DFT results

We ran r²SCAN on O vacancy near the amorphous La2O3/amorphous SiO2 interface (0.5 Å deep in the a-La2O3 layer measured from interface 1, bonded to 2 La and 1 Si) (remark: one site in one model; shallow levels aren't counted; a nearby site is lower; a lower state of another sort isn't counted; a lower structure may be missing) and found that its q(E_F = E_VBM), a-La2O3 is 2 e and its thermodynamically stable charge state for E_F at the a-La2O3 CBM is 0.00 e.